First-principles data

Q: What does a collision-limit estimate on PBE0-D3(BJ) give for the gas-phase reaction IrBr4 → IrBr3 + Br (remark: not checked against measurements; a ground state's spin is unsure)?
A: The log10 of an upper bound on the high-pressure rate constant in s⁻¹ (200 °C) is -4.0, the log10 of an upper bound on the high-pressure rate constant in s⁻¹ (300 °C) is -0.4 and the log10 of an upper bound on the high-pressure rate constant in s⁻¹ (400 °C) is 2.2.

Q: What does a collision-limit estimate on PBE0-D3(BJ) give for the gas-phase reaction CoCl2(NHMe2) → CoCl2 + HNMe2 (remark: not checked against measurements)?
A: The log10 of an upper bound on the high-pressure rate constant in s⁻¹ (200 °C) is 3.7, the log10 of an upper bound on the high-pressure rate constant in s⁻¹ (300 °C) is 6.1 and the log10 of an upper bound on the high-pressure rate constant in s⁻¹ (400 °C) is 7.8.